First-principles data

| Formula | Space group | System | Method | Result | measured |
|---|---|---|---|---|---|
| SrCaTiSnO6 | No. 82 | - | PBEsol | theoretical smallest direct gap 2.851 eV | - |
| fluorite-type Al2Cu | Fm-3m | +0.5% biaxial strain in the (111) plane | LDA | theoretical energy band gap 0.00 eV | unstrained Al2Cu (Al2Cu type, I4/mcm): band gap 0 eV (a metal, no gap) |
| delafossite CuTaN2 | No. 166 | - | RPBE+U | theoretical smallest direct gap 1.325 eV | - |
| lead zinc selenide (PbZnSe2) | No. 140 | - | PBE | theoretical energy band gap 0.00 eV | - |